Computed values

Formula, Symmetry, Case, Method, Remark, Result
SnZn2SiSb4, No. 82, -, WC, -, formation energy 0.1 eV/atom
FeScC2, No. 38, under biaxial strain of +1.6% in the (001) plane, DFT (LDA), -, density of states within about 0.2 eV of the Fermi level 0.616 states/eV per atom; mean Fermi velocity 2.249 10⁵ m/s; spin polarisation near the Fermi level -21.90 %; largest spin moment on one atom 0.625 μB; magnetocrystalline anisotropy (positive for an easy axis) -0.001 meV/atom; magnetocrystalline anisotropy per volume (positive for an easy axis) -0.014 MJ/m³
GaCoFe, No. 107, -, DFT-PBEsol, -, net magnetic moment 1.1 μB/atom
TiZrHf4N4O6, No. 8, -, DFT-r2SCAN, -, volume 14 Å³/atom
COTe, R3m, at 0.5 GPa, optB88-vdW, -, volume 25 Å³/atom
CuPt-ordered Ga2PAs, -, under 1 GPa pressure, DFT-PBEsol, -, mean electron effective mass 0.10 m_e
In2WOF5, No. 107, -, PET-OMat-S (machine-learned potential), without LO-TO splitting, highest zone-center phonon frequency 855 cm-1
Ga4Zr2Er, No. 139, -, MACE-MPA-0 (machine-learned potential), -, formation energy -0.6 eV/atom